DFT results

formula & space group & system & functional & remark & result \\
\hline
Sr2CPNIBr & Pm & - & MACE-MPA-0 (machine-learned potential) & - & ΔHf -1.18 eV atom⁻¹ \\
Al4Ga2P5As & P3m1, trigonal & - & PET-OMAD-S (machine-learned potential) & - & modulus of rigidity (Hill average) 42.63 GPa; VRH Young's modulus 108.3 GPa; second-order elastic constant C11 143.9 GPa; second-order elastic constant C12 50.53 GPa; second-order elastic constant C13 41.41 GPa; second-order elastic constant C33 153.6 GPa \\
ordered MgSe0.5S0.5 & P-4m2, tetragonal & -3% strain applied along the [100] axis & DFT-LDA & doubtful & mh* (harmonic average over directions) 0.816 m_0 \\
TaSn2ScO6 & Fm-3m, cubic & - & SCAN+rVV10 & - & ΔHf -2.47 eV atom⁻¹ \\
Sn2Ba4SO7 & C2/m, monoclinic & - & mBEEF & - & electron effective mass m* 0.51 m_0 \\
SnHgSeTe & P4/mmm, tetragonal & - & rVV10 & without LO-TO splitting & maximum zone-center phonon frequency (no LO-TO splitting) 103 cm⁻¹ \\
CrBrI2 & Ama2, orthorhombic & - & rev-vdW-DF2+U & not the ground state & largest atomic spin magnetic moment 3.266 μB \\
Zr4MoHfN6 & Pm, monoclinic & - & PBEsol+DMFT & - & largest long-lived d-shell local moment in the paramagnetic state 0.153 μB; maximum instantaneous local moment of a d shell 1.630 μB; QP mass enhancement 1.066 \\
SnAgPd2 & P4/mmm, tetragonal & - & PET-OMat-S (machine-learned potential) & - & mean atomic volume 17.3 A^3/atom \\
InCu2AgNi2 & P3m1, trigonal & - & SevenNet-0 (machine-learned potential) & - & minimum optical phonon frequency ω_min at the Γ point (imaginary modes negative) 70.54 cm⁻¹ \\
MnBPb & P2_1/m, monoclinic & udud magnetic order & AM05 & - & computed Eg 0.00 eV \\
Cu4Ni3Ir & I4/mmm, tetragonal & P = 15 GPa & r2SCAN meta-GGA & - & total magnetic moment per atom 0.25 μB/atom \\
Zn4HfSc3 & P4/mmm, tetragonal & - & r2SCAN meta-GGA & - & ΔHf -0.37 eV atom⁻¹ \\
Au7Ta5 & C2/m, monoclinic & - & r2SCAN meta-GGA & - & density 18.27 g/cc; mean nearest-neighbor separation 2.858 Å; cell parameter a 9.172 Å; unit-cell parameter b 4.112 Å; unit cell dimension c 11.64 Å; lattice angle β of the conventional cell 109.0 ° \\
ordered In0.5Al0.5Te & I-42d, tetragonal & - & DFT-LDA & - & mh* (harmonic average over directions) 0.595 m_0 \\
Mo2Mg4N & I4/mmm, tetragonal & - & PET-OMat-S (machine-learned potential) & - & minimum optical phonon frequency ω_min at the Γ point (imaginary modes negative) -112.4 cm⁻¹ \\
Pt3ZrSe5Te3 & P3m1, trigonal & - & r2SCAN+rVV10 & - & cell parameter a 3.827 Å; unit cell dimension c 22.35 Å; density 8.518 g/cc; mean nearest-neighbor separation 2.636 Å; shortest Se–X distance (X in the first shell) 2.536 Å; maximum first-shell bond length around selenium 2.564 Å \\
YPt2Ni & P4/mmm & - & BEEF-vdW & - & total magnetic moment per atom 0.10 μB/atom \\
MnSrTeO6 & P312, trigonal & - & r2SCAN+rVV10 & - & mean atomic volume 13.3 A^3/atom \\
CrTi2HfC4 & C2/m, monoclinic & - & DFT (PBEsol) & - & minimum optical phonon frequency ω_min at the Γ point (imaginary modes negative) 161.7 cm⁻¹ \\
MnCoGe & P-62m & - & DFT (PBEsol) & without LO-TO splitting & maximum zone-center phonon frequency (no LO-TO splitting) 337 cm⁻¹ \\
CrP2 (chromium diphosphide) & P6_3/mmc, hexagonal & - & MS2 & - & mean atomic volume 14.3 A^3/atom \\
ordered BeS0.5Te0.5 & I-42d, tetragonal & - & HSE06 hybrid DFT & - & computed Eg 2.96 eV \\
Ir2PbS6 & P-31m, trigonal & - & DFT-LDA & doubtful: it includes the strain energy of another functional's geometry & ΔHf -0.34 eV atom⁻¹ \\